When FeCoNiGe [Pmn2₁] is calculated with r²SCAN, the largest atom-resolved magnetic moment is 3.04 Bohr magnetons, the net magnetization is 0.00 T, the modulus of the electron spin polarization P(EF) is 0.0 % and the E(lowest non-FM order) − E(FM) is -10 meV per magnetic atom.
When TiNbO₄ [I4₁md] is calculated with r2SCAN+U, the largest atom-resolved magnetic moment is 0.65 Bohr magnetons, the net magnetization is 0.00 T and the E(lowest non-FM order) − E(FM) is -5 meV per magnetic atom.
When pyrophanite (MnTiO₃) [R-3] is calculated with r2SCAN+rVV10, the largest atom-resolved magnetic moment is 4.03 Bohr magnetons, the net magnetization is 0.00 T and the E(lowest non-FM order) − E(FM) is -48 meV per magnetic atom. As measured, it has an ordered moment of 4.55 μB (trigonal, for Mn, 4.2 K).
When Rb₂MnS₂ [Ibam] is calculated with GGA-PBE, the largest atom-resolved magnetic moment is 3.81 Bohr magnetons, the net magnetization is 0.00 T and the E(lowest non-FM order) − E(FM) is -275 meV per magnetic atom.